First-principles data

SnSSe (Imma), (110) surface, 5.3 Å film | r2SCAN | mean distance to the nearest neighbour: 2.521 Å | distance between the film's outermost nuclei: 3.252 Å | shortest distance between two atoms: 2.465 Å
rhombohedral AlY3N4 (R-3m), Ge-on-N substitution (next to 6 Y), substitution level 1/16 | r2SCAN | theoretical gap between filled and empty levels: 0.000 eV
rhombohedral BiSbSeTe2 (R3m) | PET-OMAD-S+D3(BJ) (machine-learned potential) | lowest optical phonon at the zone centre (negative if imaginary): 49.38 cm⁻¹
trigonal AlMoSi (P3_212), In-on-Al substitution, substitution level 1/9 | LDA | density of states within about 0.4 eV of the Fermi level: 0.446 states/eV per atom
hcp Ti (0001), 18.6 Å thick film | PBEsol | theoretical band gap: 0.0 eV; vs observed: bulk Ti (P63/mmc): band gap = 0 eV (a metal, no gap)
trigonal GaIn2AsSb2 (P3m1) | PET-OMat-S (machine-learned potential) | shear modulus (Hill average): 21.44 GPa | Young's modulus (Hill average): 54.79 GPa | elastic constant C11: 73.20 GPa | elastic constant C12: 27.12 GPa | elastic constant C13: 22.07 GPa | elastic constant C33: 80.67 GPa
cubic AlMn3Ir4 (Im-3m), Si-on-Mn substitution, substitution level 1/12 | PBEsol | density of states within about 0.4 eV of the Fermi level: 0.570 states/eV per atom | spin polarisation near the Fermi level: 63.01 % | net spin moment of the cell: 44.62 μB | largest spin moment on one atom: 3.452 μB
orthorhombic TiSi (Cmmm), Nb-on-Ti substitution, +1.2% (100) epitaxial strain, dopant fraction 1/16 | PBE | density of states within about 0.4 eV of the Fermi level: 0.577 states/eV per atom